1. non-crystalline InGaZnO₄ formed by cooling at 270 kelvin per picosecond, In atom (bonded to 5 O; 3.95 Å from the defect) at an O vacancy holding one H (charge -1; as H on metal; the missing O was bonded to 2 In and 1 Ga; nearest metals In at 1.8 Å, Ga at 2.1 Å, In at 2.4 Å, In at 3.5 Å and Ga at 3.5 Å): LAK on r2SCAN geometries (remark: such values missed their lab check, which had only other elements; a learned potential made the glass; it may ionize in a larger cell; metals trap two of the electrons, and in HSE06 such forms are almost never as stable as charge +1) quadrupole coupling C_Q of ¹¹⁵In 342 MHz